- rhombohedral lithium scandium sulfide (LiScS2) (R-3m, rhombohedral), antimony substituting for sulfur (Sb_S), 1/14 substitution: GGA-PBE theoretical largest gap near EF 0.537 eV, theoretical occupied-unoccupied gap 0.000 eV
- rock-salt sodium chloride, (001)-oriented surface, 5.6 Å slab: vdW-DF-cx electron affinity χ 1.1 eV [experiment: NaCl (Fm-3m): electron affinity 0.5 eV]
- trigonal indium gallium aluminum nitride (InGa2Al3N6) (P3m1, trigonal), neutral gallium vacancy (V_Ga) (site 1 of 2), 48-atom simulation cell: GGA-PBE (remark: doubtful: the moment doesn't fit the electron count, so bands are partly filled on this k-mesh) theoretical largest gap near EF 0.464 eV, theoretical occupied-unoccupied gap 0.000 eV
- BaCdPF (P4/nmm), (100) surface, 8.7 Å film: PBE+D3(BJ) ionization potential 3.6 eV
- trigonal mercury selenide (P3_221, trigonal), (10-10)-oriented surface, 12.4 Å slab: SCAN electron affinity χ 4.4 eV
- AlF3 (Pm-3m), neutral F vacancy, 32-atom cell, Al-rich: r²SCAN formation energy E_f 2.1 eV
- HfTiGe2Si2 (F222), (110) surface, 6.4 Å film: r²SCAN workfunction 4.7 eV
- MAX-phase Ti2AlN, (11-20)-oriented surface, 5.9 Å slab: MACE-MPA-0 (machine-learned potential) surface formation energy 2.2 J/m2
- rhombohedral indium aluminum antimonide (InAlSb2) (R3m, rhombohedral), lead substituting for aluminum (Pb_Al), 1/7 substitution: GGA-PBE (remark: doubtful) net μ_spin per cell 0.012 μ_B, maximum atom-resolved spin moment 0.002 μ_B
- rhombohedral GeIn2Te4 (R3m, rhombohedral): r²SCAN+rVV10 density of states within about 0.4 eV of the Fermi energy 0.229 states/eV per atom
- orthorhombic titanium niobium silicide (TiNbSi4) (Amm2, orthorhombic), (010)-oriented surface, 7.0 Å slab: RPBE workfunction 4.4 eV
- triclinic sodium silver copper oxide (Na2AgCuO4) (P-1, triclinic), nitrogen substituting for oxygen (N_O) (site 2 of 2), 1/12 substitution: GGA-PBE net μ_spin per cell 1 μ_B, maximum atom-resolved spin moment 0.555 μ_B
- L11 PtPd: GGA-PBEsol cell parameter a 2.747 Å, cell parameter along the c axis 13.53 Å, mass per unit volume 17.00 g cm⁻³, average nearest-neighbour interatomic distance 2.747 Å, shortest interatomic distance d_min 2.747 Å
- B-type yttrium oxide, neutral yttrium vacancy (V_Y) (site 2 of 3), 30-atom simulation cell: BLYP theoretical largest gap near EF 3.831 eV, theoretical occupied-unoccupied gap 0.000 eV [experiment: undoped Y2O3 (cubic, Ia-3): band gap 5.6 eV]
- rhombohedral cadmium zinc oxide (CdZnO2) (R3m, rhombohedral), (11-20)-oriented surface, 5.1 Å slab: PBEsol+D3 ionization potential 5.4 eV
- monoclinic magnesium zinc oxide (MgZnO2) (C2/m, monoclinic), neutral oxygen vacancy (V_O) (next to 3 Mg and 3 Zn), relative to the pure elements, supercell of 32 atoms: GGA-PBE formation energy E_f 4.8 eV